According to r2SCAN meta-GGA, Y2CuGa3 (space group P3m1) has a volume of 19.8 Å³ per atom. At the r2SCAN+rVV10 level, monoclinic NaIn3Bi (space group Cm) shows a volume of 26.8 Å³ per atom. At the r2SCAN meta-GGA level, orthorhombic LaGeH (space group Cmcm) shows a volume of 18.6 Å³ per atom. According to r2SCAN meta-GGA, tetragonal ZnBe3Se4 (space group I-42m) has a volume of 18.5 Å³ per atom.